Calculated properties

In2GaB3Al2P8 in Pm by PBEsol0 (remark: doubtful: it includes the strain energy of another functional's geometry) => excess enthalpy over a mechanical mixture of Amm2 InGa2AlP4 and Amm2 InB2AlP4 28.31 meV/atom